Calculations on Ta3V5O20 (P1) with r2SCAN+U yield a V/N of 16.1 A^3/atom.

With DEVSIM, from AMSET on HSE06's bands, we obtain for HgAs₂O₆ (P3̄1m, no. 162) (carriers: electrons, level: amset-hse06, length: 40, thickness: 5, oxide: 1.5, gates: 1, supply: 1, off: -10) an on-state current of the n-type transistor of 567 μA/μm.

With perturbation theory (r2SCAN), we obtain for Ag₂ZnTiSe₄ (I4̄2m, no. 121) (temperature: 600, bands: hse06, carriers: holes, doping: 19) an electronic contribution to the dielectric constant as entered in AMSET of 8.3.

Calculations on Li₂CdPO₃N (Pmn2₁, no. 31) with DFT-HSE06 yield a theoretical band-gap energy of 3.61 eV.

Calculations on a (010) slab of fergusonite SmNbO₄ with DFT-r2SCAN yield a surface energy of 0.82 J m⁻².

Calculations on Pb₂Sn₂O₇ (Fd3̄m, no. 227) with r2SCAN+rVV10 yield a crystallographic density D_x of 8.59 g/cm^3, a decomposition energy ΔE_d (compound minus competing phases) of 77 meV/atom, an E_coh of 4.48 eV atom⁻¹ and a DOS(E_F) of 0.13 per eV per atom.

With DD-RSH-CAM with spin-orbit coupling, we obtain for GeRuSe (Pmn2₁, no. 31) a theoretical band-gap energy of 0.83 eV.

Calculations on Ba₂AuP (Fm3̄m, no. 225) (temperature: 600, bands: hse06, carriers: electrons, doping: 19) with strained cells' levels (r2SCAN, without spin-orbit coupling) yield an electron DP constant of 3.2 eV.

Calculations on Cd4GeTeS5 (Cc) (temperature: 300) with Boltzmann equation in r2SCAN yield a directionally averaged lattice thermal conductivity κ_L at 300 K from the r2SCAN phonon BTE of 1.68 W/(m K), a worst-direction phonon thermal conductivity k_ph at 300 K (Boltzmann transport, r2SCAN) of 1.48 W/(m K), a lattice thermal conductivity anisotropy ratio κ_max/κ_min at 300 K (BTE, r2SCAN) of 1.28, a mean relative phonon linewidth at 300 K (r2SCAN) of 2.6 % and a wave-like tunneling fraction of the lattice thermal conductivity at 300 K calculated with r2SCAN of 6.00 %.

Calculations on Ag₂HgGeTe₂S₂ (C2, no. 5) with DFT-HSE06 yield a theoretical band-gap energy of 0.86 eV.

With DFT-r2SCAN, we obtain for BaMgZnS₃ (Pmn2₁, no. 31) a static k value of 10.8.

Calculations on AgCuZnGaS₄ (I4̄, no. 82) with r2SCAN+rVV10 yield a bulk elastic modulus of 80 GPa.

With DFT-r2SCAN, we obtain for a (010) slab of GeSiB₃₉As₃₉ (Pmm2, no. 25) a surface energy of 1.50 J m⁻².

With r2SCAN+rVV10, we obtain for Bi₇Te (R3̄m, no. 166) a crystallographic density D_x of 9.41 g/cm^3, a decomposition energy ΔE_d (compound minus competing phases) of 11 meV/atom, an E_coh of 2.59 eV atom⁻¹ and a DOS(E_F) of 0.28 per eV per atom.

Calculations on Ru₂TiGe (P4/mmm, no. 123) with DFT-r2SCAN yield a bulk elastic modulus of 236 GPa.

Calculations on Na₂GeS₃ (Aea2, no. 41) with r2SCAN, averaged at 300 K, over all directions yield an average effective mass of holes of 0.95 m0.

Calculations on HfOCl₂ (Immm, no. 71) with r2SCAN+rVV10 yield a crystallographic density D_x of 5.12 g/cm^3, a decomposition energy ΔE_d (compound minus competing phases) of 169 meV/atom and an E_coh of 5.67 eV atom⁻¹.

With DFT-r2SCAN, we obtain for a (011̄3) slab of Hf₃C₂N (P3̄m1, no. 164) a surface energy of 2.19 J m⁻².

Calculations on Pt₅Si₃ (C2/m, no. 12) with DFT-r2SCAN yield a crystallographic density D_x of 13.08 g/cm^3, a decomposition energy ΔE_d (compound minus competing phases) of 88 meV/atom, an E_coh of 5.96 eV atom⁻¹ and a DOS(E_F) of 0.22 per eV per atom.

Calculations on NbO₂ (I4₁/amd, no. 141) with DFT-r2SCAN yield an energy width ΔE of the transparent range above the lowest plasmon resonance of 1.28 eV, a hyperbolic bandwidth of 1.16 eV, a CIE 1976 a,b chroma of 43, a lightness index L* of 81, a CIELAB red–green component of -1 and a CIELAB b* of 43.

Calculations on columbite-type CdV₂O₆ (gap: own, wavelength: 248, period: 100, width: 30, height: 150) with r2SCAN+U, with independent particles yield an optical constant n of the film at a wavelength of 248 nm of 2.06 and a k_film(248 nm) of 1.30.

With DFT-HSE06, we obtain for Ge₄Te₃Se (Pm, no. 6) a theoretical band-gap energy of 0.73 eV.

Calculations on LiNiAsO4 (P2/c) with r2SCAN+U yield a G of 67 GPa and an elastic modulus (E) of 173 GPa.

Calculations on CoNi₄ (I4/m, no. 87) with DFT-r2SCAN yield a crystallographic density D_x of 9.27 g/cm^3, a decomposition energy ΔE_d (compound minus competing phases) of 18 meV/atom, an E_coh of 4.64 eV atom⁻¹ and a DOS(E_F) of 1.16 per eV per atom.

With DFT-r2SCAN, we obtain for Mg₃Zr₉C₂N₁₀ (Cmmm, no. 65) a net spin moment of 0.00 Bohr magnetons per atom.

Calculations on TiO(SeO₃) (C2/m, no. 12) with DFT-HSE06 yield a theoretical band-gap energy of 3.60 eV.

With DFT-r2SCAN, we obtain for Sr₂La₃C₁₀ (I4/mmm, no. 139) a net spin moment of 0.00 Bohr magnetons per atom.

Calculations on RuAl3 (P42/mnm) with DFT-r2SCAN yield a V/N of 17.3 A^3/atom.

With a fit to the RPA's screening (on r2SCAN's bands), we obtain for InAl₃Sb₄ (P4̄3m, no. 215) an inverse screening length of 1.12 Å⁻¹.

With DFT-r2SCAN, we obtain for Li2YScSe2S2 (R-3m) a ΔH_f of -1.98 eV atom⁻¹.

Calculations on Ti₂Nb₂CN₃ (R3̄m, no. 166) (spin-orbit: if heavy) with DFT-r2SCAN yield a logarithmic average phonon frequency ω_log in r2SCAN, including any spin-orbit correction of 26.4 meV, a London magnetic penetration depth of the defect-free crystal (r2SCAN plus any SOC correction) of 46 nm, an intrinsic coherence length ξ_0 (r²SCAN, SOC-corrected where applicable) of 24 nm, a relative spread of the superconducting gap over the Fermi surface (r2SCAN, with any SOC correction) of 41 % and an electron–phonon coupling constant times mean square phonon energy (r2SCAN, including any spin–orbit correction) of 1210 meV².

With phonons alone in r2SCAN, at 300 K, we obtain for ScAl₂B₆ (P6/mmm, no. 191) (spin-orbit: if heavy) a phonon-limited electrical resistivity at 300 K of 7.28 uOhm cm and an electronic mean free path ℓ at T = 300 K from r²SCAN, with any spin–orbit coupling correction included of 20.4 nm.